DFT results

| crystal | symmetry | functional | enthalpy of mixing ΔH_mix from the C2/c end members ZrBr2I2 and ZrCl2I2 [meV per atom] | directionally averaged hole effective mass (harmonic mean) [m_0] |
|---|---|---|---|---|
| Zr2Br3ClI4 | No. 1 | rev-vdW-DF2 | 0.679 | 0.673 |